{"compound": "Y4BiS3", "space_group": "Cmmm", "method": "optB88-vdW", "density of states within about 0.4 eV of the Fermi level [states/eV per atom]": 0.400}
{"compound": "CsRbBi2S4", "space_group": "C2", "method": "vdW-DF-cx", "calculated widest gap near the Fermi level [eV]": 1.830, "calculated gap between filled and empty levels [eV]": 1.830}
{"compound": "BeSnPBi", "space_group": "Cc", "method": "r²SCAN", "volume [Å³/atom]": 24.7}
{"compound": "SnGe", "space_group": "Cm", "system": "Bi substituting for Ge (next to 2 Ge and 2 Sn), 1 in 18", "method": "DFT-LDA", "remark": "doubtful: it includes the strain energy of another functional's geometry", "substitution energy [eV]": 0.55}
{"compound": "iron cobalt germanide Fe2Co3Ge", "space_group": "P-3m1, #164", "method": "HSE", "density of states within about 0.4 eV of the Fermi level [states/eV per atom]": 0.123, "spin polarisation near the Fermi level [%]": 87.17, "largest spin moment on one atom [μB]": 3.329}
{"compound": "tantalum chromium sulfide Ta2CrS6", "space_group": "C2/m, #12", "system": "neutral vacant S site (next to 1 Cr and 2 Ta), calculated in a cell of 36 atoms", "method": "GGA-PBEsol", "density of states within about 0.4 eV of the Fermi level [states/eV per atom]": 0.283, "spin polarisation near the Fermi level [%]": -32.37, "net spin moment of the cell [μB]": 8.308, "largest spin moment on one atom [μB]": 2.965}
{"compound": "Pb4Sn4S2Te5Se", "space_group": "P2/m", "method": "PBE0", "calculated band gap [eV]": 0.92}
{"compound": "Al3B2As5", "space_group": "Imm2, #44", "method": "PET-OMat-S+D3(BJ) (machine-learned potential)", "formation energy [eV/atom]": -0.11}